Simulation summary

Calculations on orthorhombic manganese aluminum gallium silicide (Mn6Al2GaSi3) [Immm] with DFT-PBEsol yield a mean interatomic distance between gallium and its 12 nearest neighbouring atoms of 2.567 Å.
With DFT-PBEsol, we obtain for monoclinic Mg-Cu-Al-Ga compound Mg3Cu6AlGa2 [C2/m] a mean interatomic distance between gallium and its 12 nearest neighbouring atoms of 2.724 Å and a mean interatomic distance between aluminum and its 12 nearest neighbouring atoms of 2.734 Å.